Formula, Symmetry, System, Method, Calculated band gap [eV]
KBiSTe, R3m, R3m order with 50% unlike pairs, LDA, 1.3
Co3Au3Sn2, P-4m2, -, HISS, 0.0